DFT results

We ran r2SCAN+rVV10 with HSE06 band edges on Fd-3m ZnGa2O4(100) on Pnma SrHfO3(010) and found that its valence-band edge of ZnGa2O4 above that of SrHfO3 is -1.23 eV and its conduction-band edge of ZnGa2O4 above that of SrHfO3 is -2.55 eV.